Calculations on the reaction H2O2* → OOH* + H* on Mo(110) precovered with 1.8 CH2CHCHCH2 per nm² (1.12 nm² cell) with RPBE//rev-vdW-DF2 (remark: the layer has a lower arrangement that the search missed; only an estimate, as no saddle converged; a reactant or product has no intact minimum) yield a saddle-point energy with respect to the gaseous reactant of 0.21 eV.

Calculations on the reaction Rh(EtCp)(cod)* → Rh(cyclo[CH2CH2CHCHCH2CHCHCH])(EtCp)* + H* on Rh(211) precovered with 11.2 H per nm² (1.78 nm² cell, cod: 1,5-cyclooctadiene) with RPBE//rev-vdW-DF2 (remark: the barrier may be too high, as the path starts above the reactants' lowest state) yield a saddle-point energy with respect to the gaseous reactant of 2.47 eV and a transition-state destabilization relative to the clean surface, both energies referenced to the gas (positive = less stable) of 1.66 eV.